Calculated properties

With PET-OMat-S (machine-learned potential), we obtain for hexagonal NaLaPt₁₀ [P6/mmm] a lowest zone-center optical phonon frequency (negative if imaginary) of 37.02 1/cm.